Computed values

PBEsol run on Co3Mo (space group Pm-3m) finished: elastic-constant Debye temperature T_D = 582.8 K
PBE run on GaP2Sb (space group P-4m2), at the lattice parameters of GaAlP2 finished: calculated band gap = 0.00 eV
PBEsol run on Ge2Si2V3Zr (space group Pm) finished: volume per atom = 14.7 Å³ per atom
MS2 run on cubic perovskite rubidium triiodoplumbate finished: C44 = 3.50 GPa, polycrystalline Poisson's ratio ν (Hill average) = 0.309, aggregate compressional wave velocity V_P = 2.437 km/s, isotropic aggregate V_S = 1.281 km/s, elastic-constant Debye temperature T_D = 115.9 K
GW (G0W0 from PBE) run on LaOF (space group F-43m) finished: calculated band gap = 7.25 eV
PBE run on Al8PtRh2Ru (space group C2/m) finished: heat of formation = -0.64 eV atom⁻¹
r2SCAN run on MgS2Zn (space group Cm), (001)-plane biaxial strain: -1.2% finished: lattice parameter along the a axis = 6.697 Å, b = 11.60 Å, length of lattice vector c = 6.410 Å, density = 3.078 g/cm3, average nearest-neighbour interatomic distance = 2.352 Å, minimum first-shell distance around Zn = 2.318 Å
r2SCAN run on manganese ditelluride (MnTe2) (space group Pa-3) (remark: doubtful: it includes the strain energy of another functional's geometry) finished: heat of formation = -0.29 eV atom⁻¹ [measured: formation enthalpy -30 kcal/mol (298 K)]